Simulation summary

When PbIrRuO6 [P312] (at p = 8 GPa) is calculated with r²SCAN, the lowest zone-center optical phonon frequency (negative if imaginary) is -30.92 1/cm.